{"compound": "Al₃Co₃La", "space_group": "No. 129", "method": "r2SCAN", "calculated band gap [eV]": 0.0}
{"compound": "Pd₂SbTe₂", "space_group": "No. 194", "method": "r2SCAN+rVV10", "calculated band gap [eV]": 0.0}
{"compound": "CuLaMgS₃", "space_group": "No. 63", "method": "HSE06", "calculated band gap [eV]": 2.0}
{"compound": "B₂CCo₂La", "space_group": "No. 139", "method": "r2SCAN+rVV10", "calculated band gap [eV]": 0.0}
{"compound": "Ga₂S₂Se₂Zn", "space_group": "No. 5", "method": "HSE06", "calculated band gap [eV]": 2.7}
{"compound": "Al₁₃Ga₈Li₈Mg₂N₃₁SiSr₈", "space_group": "No. 1", "method": "HSE06", "calculated band gap [eV]": 3.3}
{"compound": "AsLa₃S₆Sc₂", "space_group": "No. 36", "method": "HSE06", "calculated band gap [eV]": 1.3}
{"compound": "AgF (argentous fluoride)", "space_group": "No. 63", "method": "HSE06", "calculated band gap [eV]": 1.5, "measured": "AgF (rocksalt, Fm-3m): band gap = 2.8 eV (indirect)"}
{"compound": "BInPd₈", "space_group": "No. 164", "method": "PBEsol", "calculated band gap [eV]": 0.0}
{"compound": "B₂₆LiN₂₆", "space_group": "No. 2", "method": "HSE06", "calculated band gap [eV]": 1.4}
{"compound": "γ-copper monoiodide", "method": "HSE06", "calculated band gap [eV]": 2.7, "measured": "band gap = 3.12 eV (γ, zincblende, 0 K, direct)"}
{"compound": "Mo₂O₄Rb", "space_group": "No. 2", "method": "HSE06", "calculated band gap [eV]": 0.7}